First-principles data

ZnCrO4 (Cmcm, no. 63) / r2SCAN / energy to give off O2 1.38 eV per molecule / mass that the first step gives off as O2 13.2 %
NaLiMnS2 (P3m1) / r2SCAN / largest atomic moment 4.12 μB / magnetisation 0.00 T / lead of parallel spins over the best other order -97 meV per magnetic atom
Ni5In3 (Cmcm, no. 63) / r2SCAN / energy of formation -0.11 eV per atom
Tl2AgGaF6 (C2/m, no. 12) / HSE06 / calculated least direct gap 4.69 eV